Simulation summary

* rhombohedral Zn17Y2 (space group R-3m, no. 166): LDA (VWN) electronic DOS in a window of about ±0.4 eV centered on the Fermi energy 0.241 states/eV per atom
* monoclinic Ni7CoSi2Ge2 (space group Pm, no. 6), at 10 GPa: r2SCAN electronic DOS in a window of about ±0.4 eV centered on the Fermi energy 0.424 states/eV per atom
* monoclinic NbTiSi4 (space group C2/m, no. 12): WC electronic DOS in a window of about ±0.4 eV centered on the Fermi energy 0.425 states/eV per atom
* hexagonal SnSc3O2 (space group P63/mmc, no. 194), +0.75% shear strain between [0001] and [1-100]: HSE06 electronic DOS in a window of about ±0.4 eV centered on the Fermi energy 0.362 states/eV per atom, energy relative to the unstrained structure 0.208 meV per atom, shearing stress (τ) 0.627 GPa